First-principles data

WC gives CaTiO3 (space group P4mm) (remark: doubtful: it includes the strain energy of another functional's geometry) an E$_{form}$ of -3.21 eV/atom. In the lab, CaTiO3 (Pnma) shows a formation enthalpy of -397.4 kcal/mol. HSE06@PBE gives Ca$_2$NH (space group P$\bar{3}$m1, trigonal) a calculated E$_g$^dir of 3.007 eV. HSE06@PBE gives Na$_5$LiS$_6$ (space group Amm2, orthorhombic) (under an applied pressure of 2 GPa) a calculated E$_g$^dir of 2.729 eV. PW91 predicts that NaBiS$_2$ (space group P4/mmm, tetragonal) (under an applied pressure of 1 GPa) has a volume of 22.9 Å3/atom. DFT-PBEsol gives TiSiO4 (space group Pmc21) a calculated bandgap energy of 3.72 eV. PBE+SOC gives a free-standing 2D crystal of ordered GeS$_{0.5}$Se$_{0.5}$ (in-plane strain: +1%, biaxial) an ionization energy of 4.88 eV. DFT-PBEsol gives ordered LaNiGa$_{1.5}$Al$_{0.5}$ (space group Amm2, orthorhombic) (-3% isotropic strain within the (010) plane) a cell parameter a of 4.053 Å, a lattice parameter b of 4.310 Å, a c lattice constant of 17.01 Å, a crystal density of 7.057 g/cm³, a mean NN distance of 2.555 Å and a distance from lanthanum to the closest atom in its first coordination shell of 3.118 Å. LAK gives a free-standing 2D crystal of SnSSe (remark: doubtful) an electron affinity of 4.91 eV. DFT-PBE gives rutile SnO2 (space group P42/mnm) a direction-averaged hole mass m$_h$ (harmonic mean) of 1.474 mₑ. DFT-PBE predicts that Pd$_5$PtGeSi$_2$ (space group Amm2, orthorhombic) has a volume of 15.0 Å3/atom. PET-OMAD-S (machine-learned potential) gives Cd2Zn3S4Se (space group R3m) a volume of 22.0 Å3/atom. DFT (LDA) gives ordered CsHgSbSe$_{0.5}$S$_{2.5}$ (space group Cm, monoclinic) a calculated E$_g$^dir of 1.311 eV.